[HSE06 hybrid DFT] K3As (potassium arsenide) (P6_3/mmc, no. 194): computed largest gap near EF = 0.792 eV, computed E_LUMO − E_HOMO = 0.792 eV